Computed values

Aurivillius-phase SrBi2Ta2O9 (space group Cmc21) was studied in r2SCAN meta-GGA, where its Sr a-axis RMS displacement at 298 K equals 0.082 angstrom, its root-mean-square displacement of strontium atoms along b at 298 K equals 0.075 angstrom, its u_rms,∥c(Sr, 298 K) equals 0.080 angstrom, its Bi a-axis RMS displacement at 298 K equals 0.091 angstrom, its root-mean-square displacement of bismuth atoms along b at 298 K equals 0.090 angstrom and its u_rms,∥c(Bi, 298 K) equals 0.094 angstrom.
PbFCl-type calcium hydride bromide was studied in r2SCAN+rVV10, where its u_rms,∥c(Ca, 298 K) equals 0.131 angstrom, its r.m.s. amplitude of thermal vibration of Ca transverse to the c-axis at T = 298 K equals 0.091 angstrom, its u_rms,∥c(H, 298 K) equals 0.164 angstrom, its r.m.s. amplitude of thermal vibration of H transverse to the c-axis at T = 298 K equals 0.149 angstrom, its u_rms,∥c(Br, 298 K) equals 0.123 angstrom and its r.m.s. amplitude of thermal vibration of Br transverse to the c-axis at T = 298 K equals 0.106 angstrom.
BaLa2IrO6(O2) (space group P2/m) was studied in r2SCAN meta-GGA, where its Ba a-axis RMS displacement at 298 K equals 0.085 angstrom, its root-mean-square displacement of barium atoms along b at 298 K equals 0.075 angstrom, its u_rms,∥c(Ba, 298 K) equals 0.112 angstrom, its La a-axis RMS displacement at 298 K equals 0.073 angstrom, its root-mean-square displacement of lanthanum atoms along b at 298 K equals 0.086 angstrom and its u_rms,∥c(La, 298 K) equals 0.063 angstrom.
Within r2SCAN meta-GGA, Ca4Bi2O9 (space group P-3c1) is found to have a u_rms,∥c(Ca, 298 K) of 0.083 angstrom, a r.m.s. amplitude of thermal vibration of Ca transverse to the c-axis at T = 298 K of 0.078 angstrom, a u_rms,∥c(Bi, 298 K) of 0.066 angstrom, a r.m.s. amplitude of thermal vibration of Bi transverse to the c-axis at T = 298 K of 0.064 angstrom, a u_rms,∥c(O, 298 K) of 0.090 angstrom and a r.m.s. amplitude of thermal vibration of O transverse to the c-axis at T = 298 K of 0.085 angstrom.
platinum digermanide (space group Pnnm) was studied in r2SCAN meta-GGA, where its Pt a-axis RMS displacement at 298 K equals 0.074 angstrom, its root-mean-square displacement of platinum atoms along b at 298 K equals 0.069 angstrom, its u_rms,∥c(Pt, 298 K) equals 0.083 angstrom, its Ge a-axis RMS displacement at 298 K equals 0.077 angstrom, its root-mean-square displacement of germanium atoms along b at 298 K equals 0.077 angstrom and its u_rms,∥c(Ge, 298 K) equals 0.089 angstrom.
CdV2O6 (space group C2/m) was studied in r2SCAN meta-GGA, where its O a-axis RMS displacement at 298 K equals 0.133 angstrom, its root-mean-square displacement of oxygen atoms along b at 298 K equals 0.105 angstrom and its u_rms,∥c(O, 298 K) equals 0.106 angstrom.
LaY3V4O16 (space group C222) was studied in r2SCAN meta-GGA, where its V a-axis RMS displacement at 298 K equals 0.060 angstrom, its root-mean-square displacement of vanadium atoms along b at 298 K equals 0.072 angstrom, its u_rms,∥c(V, 298 K) equals 0.072 angstrom, its O a-axis RMS displacement at 298 K equals 0.088 angstrom, its root-mean-square displacement of oxygen atoms along b at 298 K equals 0.103 angstrom and its u_rms,∥c(O, 298 K) equals 0.103 angstrom.
Within r2SCAN meta-GGA, MgZrPt2Bi2 (space group I-42d) is found to have a u_rms,∥c(Bi, 298 K) of 0.075 angstrom and a r.m.s. amplitude of thermal vibration of Bi transverse to the c-axis at T = 298 K of 0.076 angstrom.
Within r2SCAN meta-GGA, LaCuW2O8 (space group P-1) is found to have a W a-axis RMS displacement at 298 K of 0.068 angstrom, a root-mean-square displacement of tungsten atoms along b at 298 K of 0.070 angstrom, a u_rms,∥c(W, 298 K) of 0.076 angstrom, an O a-axis RMS displacement at 298 K of 0.092 angstrom, a root-mean-square displacement of oxygen atoms along b at 298 K of 0.097 angstrom and a u_rms,∥c(O, 298 K) of 0.102 angstrom.
GdCoSi (space group P4/nmm) was studied in r2SCAN meta-GGA, where its u_rms,∥c(Gd, 298 K) equals 0.079 angstrom, its r.m.s. amplitude of thermal vibration of Gd transverse to the c-axis at T = 298 K equals 0.072 angstrom, its u_rms,∥c(Co, 298 K) equals 0.076 angstrom, its r.m.s. amplitude of thermal vibration of Co transverse to the c-axis at T = 298 K equals 0.062 angstrom, its u_rms,∥c(Si, 298 K) equals 0.087 angstrom and its r.m.s. amplitude of thermal vibration of Si transverse to the c-axis at T = 298 K equals 0.068 angstrom.
Within r2SCAN meta-GGA, Ti2CN (space group R-3m) is found to have a u_rms,∥c(Ti, 298 K) of 0.053 angstrom, a r.m.s. amplitude of thermal vibration of Ti transverse to the c-axis at T = 298 K of 0.055 angstrom, a u_rms,∥c(C, 298 K) of 0.056 angstrom, a r.m.s. amplitude of thermal vibration of C transverse to the c-axis at T = 298 K of 0.057 angstrom, a u_rms,∥c(N, 298 K) of 0.057 angstrom and a r.m.s. amplitude of thermal vibration of N transverse to the c-axis at T = 298 K of 0.058 angstrom.
FeBr2·4H2O (space group P21/c) was studied in r2SCAN+U+rVV10, where its Fe a-axis RMS displacement at 298 K equals 0.137 angstrom, its root-mean-square displacement of iron atoms along b at 298 K equals 0.147 angstrom, its u_rms,∥c(Fe, 298 K) equals 0.133 angstrom, its O a-axis RMS displacement at 298 K equals 0.177 angstrom, its root-mean-square displacement of oxygen atoms along b at 298 K equals 0.192 angstrom and its u_rms,∥c(O, 298 K) equals 0.152 angstrom.
Within r2SCAN meta-GGA, Y2BeO4 (space group Pnma) is found to have an Y a-axis RMS displacement at 298 K of 0.063 angstrom, a root-mean-square displacement of yttrium atoms along b at 298 K of 0.061 angstrom, a u_rms,∥c(Y, 298 K) of 0.082 angstrom, a Be a-axis RMS displacement at 298 K of 0.073 angstrom, a root-mean-square displacement of beryllium atoms along b at 298 K of 0.083 angstrom and a u_rms,∥c(Be, 298 K) of 0.075 angstrom.
Within r2SCAN+rVV10, SrLaAgS3 (space group Pnma) is found to have an Ag a-axis RMS displacement at 298 K of 0.106 angstrom, a root-mean-square displacement of silver atoms along b at 298 K of 0.118 angstrom, a u_rms,∥c(Ag, 298 K) of 0.123 angstrom, a Sr a-axis RMS displacement at 298 K of 0.127 angstrom, a root-mean-square displacement of strontium atoms along b at 298 K of 0.097 angstrom and a u_rms,∥c(Sr, 298 K) of 0.101 angstrom.
Within r2SCAN+U, MgVO3 (space group Cmcm) is found to have an O a-axis RMS displacement at 298 K of 0.104 angstrom, a root-mean-square displacement of oxygen atoms along b at 298 K of 0.098 angstrom and a u_rms,∥c(O, 298 K) of 0.103 angstrom.
ordered Sr0.5Ca1.5CuO3 (space group Cm) was studied in r2SCAN meta-GGA, where its Sr a-axis RMS displacement at 298 K equals 0.065 angstrom, its root-mean-square displacement of strontium atoms along b at 298 K equals 0.072 angstrom, its u_rms,∥c(Sr, 298 K) equals 0.070 angstrom, its Ca a-axis RMS displacement at 298 K equals 0.070 angstrom, its root-mean-square displacement of calcium atoms along b at 298 K equals 0.084 angstrom and its u_rms,∥c(Ca, 298 K) equals 0.077 angstrom.